r2SCAN meta-GGA run on monoclinic RbAcSn2O6 (Cm) finished: density = 7.77 g/cm³, cohesive energy = 5.10 eV/atom
r2SCAN+rVV10 run on CsRbLi2Cl4 (P4mm) finished: net moment = 0.00 μB per atom
r2SCAN meta-GGA run on hexagonal ThRh3B (P63/mmc) finished: volume = 15.5 Å³ per atom
Boltzmann equation in PET-MAD (on a structure that the potential relaxed and DFT didn't) run on rhombohedral CaCN2 (R-3m), temperature: 300 finished: mean lattice thermal conductivity at 300 K by the Boltzmann equation in a learned potential = 13.40 W/(m K), lattice thermal conductivity in its best direction at 300 K by the Boltzmann equation in a learned potential = 14.00 W/(m K), lattice thermal conductivity in its worst direction at 300 K by the Boltzmann equation in a learned potential = 13.1 W/(m K), ratio of the best direction's lattice thermal conductivity to the worst's at 300 K by the Boltzmann equation in a learned potential = 1.07, mean lattice thermal conductivity with one isotope of each element at 300 K by the Boltzmann equation in a learned potential = 13.60 W/(m K), mean width of the phonons, as a share of their frequency, at 300 K by the Boltzmann equation in a learned potential = 1.8 %
r2SCAN+rVV10 run on chalcopyrite CdSnAs2 (I-42d) (remark: only rough, in a semimetal) finished: ratio of the second-greatest to the greatest of the three principal plasma energies = 0.79
HSE06 hybrid DFT run on orthorhombic Cs2CuNbTe4 (Fddd) finished: calculated least direct gap = 1.94 eV, calculated band gap with spin-orbit coupling = 1.75 eV
r2SCAN+rVV10 with independent particles and HSE06's gap, where absorption reaches 1 per μm run on Mg2P2Se6 (R-3) (remark: 0.42 eV above the gap) finished: photon energy at which absorption reaches 1 per μm = 3.43 eV
a learned potential, which relaxed it where DFT didn't run on Lu2CuS4 (Fd-3m) finished: volume, as a learned potential alone relaxes it = 21.69 Å³ per atom, formation energy, as a learned potential alone relaxes it = -1.638 eV per atom, energy above rivals, as a learned potential alone relaxes it = 126 meV per atom
r2SCAN, of the electrons alone, at long wavelengths run on Li2BeCl4 (Pmn21) finished: refractive index = 1.565, birefringence = 0.011
r2SCAN+rVV10 run on triclinic YBr4O(ClO2) (P-1) (remark: without LO-TO splitting) finished: top optical phonon = 893 cm⁻¹
r2SCAN, with a core hole run on orthorhombic TbCoNiSi6 (Cmcm), element: Ni finished: mean Ni 2p3/2 binding energy with a core hole = 854.15 eV, range of the Ni 2p3/2 binding energies over the sites = 0.00 eV
r2SCAN+rVV10 run on rhombohedral Bi2InSe4Cl (R3m) finished: density-of-states mass of the electrons = 0.31 mₑ, electron mass in the lightest direction = 0.20 mₑ, electron mass in the heaviest direction = 0.72 mₑ, electrons' distance to the next band at their edge = 0.40 eV, density-of-states mass of the holes = 2.79 mₑ, hole mass in the lightest direction = 1.22 mₑ